Simulation summary

Crystal	Space group	Theory	Result
tetragonal Y5Al3C4 (yttrium aluminum carbide)	P4/mbm, tetragonal	r2SCAN meta-GGA	rms atomic displacement of yttrium per Cartesian direction at 0 K 0.036 angstrom; rms atomic displacement of aluminum per Cartesian direction at 0 K 0.052 angstrom; rms atomic displacement of carbon per Cartesian direction at 0 K 0.058 angstrom
tetragonal Ba2SrSc2O6 (barium strontium scandium oxide)	I4/mmm, tetragonal	r2SCAN meta-GGA	rms atomic displacement of barium per Cartesian direction at 0 K 0.037 angstrom; rms atomic displacement of strontium per Cartesian direction at 0 K 0.038 angstrom; rms atomic displacement of scandium per Cartesian direction at 0 K 0.039 angstrom; rms atomic displacement of oxygen per Cartesian direction at 0 K 0.063 angstrom
orthorhombic YGe2 (yttrium germanide)	Cmmm, orthorhombic	r2SCAN meta-GGA	rms atomic displacement of yttrium per Cartesian direction at 0 K 0.041 angstrom; rms atomic displacement of germanium per Cartesian direction at 0 K 0.046 angstrom
La(CN2)Cl	P21/m	r2SCAN meta-GGA	rms atomic displacement of lanthanum per Cartesian direction at 0 K 0.035 angstrom; rms atomic displacement of carbon per Cartesian direction at 0 K 0.057 angstrom; rms atomic displacement of nitrogen per Cartesian direction at 0 K 0.062 angstrom; rms atomic displacement of chlorine per Cartesian direction at 0 K 0.055 angstrom
Ca3Zn3Te2O12	Ia-3d	r2SCAN meta-GGA	rms atomic displacement of calcium per Cartesian direction at 0 K 0.047 angstrom; rms atomic displacement of zinc per Cartesian direction at 0 K 0.041 angstrom; rms atomic displacement of tellurium per Cartesian direction at 0 K 0.028 angstrom; rms atomic displacement of oxygen per Cartesian direction at 0 K 0.055 angstrom
rhombohedral Bi2TeSe2	R3m, rhombohedral	r²SCAN+rVV10	rms atomic displacement of bismuth per Cartesian direction at 0 K 0.038 angstrom; rms atomic displacement of tellurium per Cartesian direction at 0 K 0.041 angstrom; rms atomic displacement of selenium per Cartesian direction at 0 K 0.046 angstrom
Sr2CuCrO3S	P4/nmm	r2SCAN meta-GGA	rms atomic displacement of strontium per Cartesian direction at 0 K 0.039 angstrom; rms atomic displacement of copper per Cartesian direction at 0 K 0.056 angstrom; rms atomic displacement of chromium per Cartesian direction at 0 K 0.037 angstrom; rms atomic displacement of oxygen per Cartesian direction at 0 K 0.058 angstrom; rms atomic displacement of sulfur per Cartesian direction at 0 K 0.051 angstrom
monoclinic Ge(SeO3)2	P21/c, monoclinic	r2SCAN meta-GGA	rms atomic displacement of germanium per Cartesian direction at 0 K 0.036 angstrom; rms atomic displacement of selenium per Cartesian direction at 0 K 0.038 angstrom; rms atomic displacement of oxygen per Cartesian direction at 0 K 0.058 angstrom
Zr5InPb3	P63/mcm	r2SCAN meta-GGA	rms atomic displacement of zirconium per Cartesian direction at 0 K 0.038 angstrom; rms atomic displacement of indium per Cartesian direction at 0 K 0.035 angstrom; rms atomic displacement of lead per Cartesian direction at 0 K 0.032 angstrom
Y(ClO4)3	P63/m	r2SCAN meta-GGA	rms atomic displacement of yttrium per Cartesian direction at 0 K 0.041 angstrom; rms atomic displacement of chlorine per Cartesian direction at 0 K 0.046 angstrom; rms atomic displacement of oxygen per Cartesian direction at 0 K 0.071 angstrom
orthorhombic Sr-Mg-Bi compound Sr2MgBi2	Cmc21, orthorhombic	r²SCAN+rVV10	rms atomic displacement of strontium per Cartesian direction at 0 K 0.048 angstrom; rms atomic displacement of magnesium per Cartesian direction at 0 K 0.063 angstrom; rms atomic displacement of bismuth per Cartesian direction at 0 K 0.038 angstrom
Cs2KRh(CN)6	P21/c	r2SCAN meta-GGA	rms atomic displacement of cesium per Cartesian direction at 0 K 0.058 angstrom; rms atomic displacement of potassium per Cartesian direction at 0 K 0.066 angstrom; rms atomic displacement of rhodium per Cartesian direction at 0 K 0.045 angstrom; rms atomic displacement of carbon per Cartesian direction at 0 K 0.072 angstrom; rms atomic displacement of nitrogen per Cartesian direction at 0 K 0.092 angstrom
trigonal Nd2O2Se	P-3m1, trigonal	r2SCAN meta-GGA	rms atomic displacement of neodymium per Cartesian direction at 0 K 0.031 angstrom; rms atomic displacement of oxygen per Cartesian direction at 0 K 0.056 angstrom; rms atomic displacement of selenium per Cartesian direction at 0 K 0.040 angstrom
monoclinic BaAs2O6	C2/c, monoclinic	r2SCAN meta-GGA	rms atomic displacement of barium per Cartesian direction at 0 K 0.038 angstrom; rms atomic displacement of arsenic per Cartesian direction at 0 K 0.036 angstrom; rms atomic displacement of oxygen per Cartesian direction at 0 K 0.057 angstrom
monoclinic HgPdP2O7	C2/c, monoclinic	r2SCAN meta-GGA	rms atomic displacement of mercury per Cartesian direction at 0 K 0.038 angstrom; rms atomic displacement of palladium per Cartesian direction at 0 K 0.038 angstrom; rms atomic displacement of phosphorus per Cartesian direction at 0 K 0.043 angstrom; rms atomic displacement of oxygen per Cartesian direction at 0 K 0.064 angstrom
Zn2SnSe4	I-42m	r²SCAN+rVV10	rms atomic displacement of zinc per Cartesian direction at 0 K 0.049 angstrom; rms atomic displacement of tin per Cartesian direction at 0 K 0.039 angstrom; rms atomic displacement of selenium per Cartesian direction at 0 K 0.044 angstrom
rhombohedral CoSnO3 (cobalt tin oxide)	R3c, rhombohedral	r²SCAN+U	rms atomic displacement of cobalt per Cartesian direction at 0 K 0.040 angstrom; rms atomic displacement of tin per Cartesian direction at 0 K 0.029 angstrom; rms atomic displacement of oxygen per Cartesian direction at 0 K 0.053 angstrom
trigonal SrCa2P2 (strontium calcium phosphide)	P-3m1, trigonal	r²SCAN+rVV10	rms atomic displacement of strontium per Cartesian direction at 0 K 0.046 angstrom; rms atomic displacement of calcium per Cartesian direction at 0 K 0.053 angstrom; rms atomic displacement of phosphorus per Cartesian direction at 0 K 0.055 angstrom
monoclinic SnSiF6	C2/c, monoclinic	r2SCAN meta-GGA	rms atomic displacement of tin per Cartesian direction at 0 K 0.044 angstrom; rms atomic displacement of silicon per Cartesian direction at 0 K 0.045 angstrom; rms atomic displacement of fluorine per Cartesian direction at 0 K 0.066 angstrom
ceria (CeO2)	Fm-3m	r2SCAN meta-GGA	rms atomic displacement of cerium per Cartesian direction at 0 K 0.030 angstrom; rms atomic displacement of oxygen per Cartesian direction at 0 K 0.057 angstrom
hexagonal Rb3W2Cl9 (rubidium tungsten chloride)	P63/mmc, hexagonal	r²SCAN+U+rVV10	rms atomic displacement of rubidium per Cartesian direction at 0 K 0.059 angstrom; rms atomic displacement of tungsten per Cartesian direction at 0 K 0.037 angstrom; rms atomic displacement of chlorine per Cartesian direction at 0 K 0.063 angstrom
hexagonal Lu3(SeO3)4F	P63, hexagonal	r2SCAN meta-GGA	rms atomic displacement of lutetium per Cartesian direction at 0 K 0.033 angstrom; rms atomic displacement of selenium per Cartesian direction at 0 K 0.038 angstrom; rms atomic displacement of oxygen per Cartesian direction at 0 K 0.062 angstrom; rms atomic displacement of fluorine per Cartesian direction at 0 K 0.059 angstrom
rhombohedral Gd6WO12 (gadolinium tungsten oxide)	R-3, rhombohedral	r2SCAN meta-GGA	rms atomic displacement of gadolinium per Cartesian direction at 0 K 0.031 angstrom; rms atomic displacement of tungsten per Cartesian direction at 0 K 0.027 angstrom; rms atomic displacement of oxygen per Cartesian direction at 0 K 0.056 angstrom
CaNi4B	P6/mmm	r2SCAN meta-GGA	rms atomic displacement of calcium per Cartesian direction at 0 K 0.049 angstrom; rms atomic displacement of nickel per Cartesian direction at 0 K 0.043 angstrom; rms atomic displacement of boron per Cartesian direction at 0 K 0.058 angstrom
trigonal Pt-Al compound Pt2Al3	P-3m1, trigonal	r2SCAN meta-GGA	rms atomic displacement of platinum per Cartesian direction at 0 K 0.029 angstrom; rms atomic displacement of aluminum per Cartesian direction at 0 K 0.050 angstrom
trigonal MgRuIrO6 (magnesium ruthenium iridium oxide)	P-31c, trigonal	r2SCAN meta-GGA	rms atomic displacement of magnesium per Cartesian direction at 0 K 0.048 angstrom; rms atomic displacement of ruthenium per Cartesian direction at 0 K 0.029 angstrom; rms atomic displacement of iridium per Cartesian direction at 0 K 0.024 angstrom; rms atomic displacement of oxygen per Cartesian direction at 0 K 0.052 angstrom
CsK2Ag3Bi2	R-3m	r²SCAN+rVV10	rms atomic displacement of cesium per Cartesian direction at 0 K 0.051 angstrom; rms atomic displacement of potassium per Cartesian direction at 0 K 0.068 angstrom; rms atomic displacement of silver per Cartesian direction at 0 K 0.052 angstrom; rms atomic displacement of bismuth per Cartesian direction at 0 K 0.039 angstrom
CrVO3	R-3	r²SCAN+U	rms atomic displacement of chromium per Cartesian direction at 0 K 0.035 angstrom; rms atomic displacement of vanadium per Cartesian direction at 0 K 0.036 angstrom; rms atomic displacement of oxygen per Cartesian direction at 0 K 0.050 angstrom
orthorhombic Li3RhH4 (lithium rhodium hydride)	Cmcm, orthorhombic	r2SCAN meta-GGA	rms atomic displacement of lithium per Cartesian direction at 0 K 0.095 angstrom; rms atomic displacement of rhodium per Cartesian direction at 0 K 0.040 angstrom; rms atomic displacement of hydrogen per Cartesian direction at 0 K 0.145 angstrom
rhombohedral AlCmO3	R-3c, rhombohedral	r2SCAN meta-GGA	rms atomic displacement of aluminum per Cartesian direction at 0 K 0.041 angstrom; root-mean-square displacement of Cm along one axis at 0 K 0.029 angstrom; rms atomic displacement of oxygen per Cartesian direction at 0 K 0.054 angstrom
IrCuAl2	Cmme	r2SCAN meta-GGA	rms atomic displacement of iridium per Cartesian direction at 0 K 0.028 angstrom; rms atomic displacement of copper per Cartesian direction at 0 K 0.042 angstrom; rms atomic displacement of aluminum per Cartesian direction at 0 K 0.047 angstrom
monoclinic Ba2LaPaO6 (barium lanthanum protactinium oxide)	P21/c, monoclinic	r2SCAN meta-GGA	rms atomic displacement of barium per Cartesian direction at 0 K 0.039 angstrom; rms atomic displacement of lanthanum per Cartesian direction at 0 K 0.033 angstrom; rms atomic displacement of protactinium per Cartesian direction at 0 K 0.026 angstrom; rms atomic displacement of oxygen per Cartesian direction at 0 K 0.067 angstrom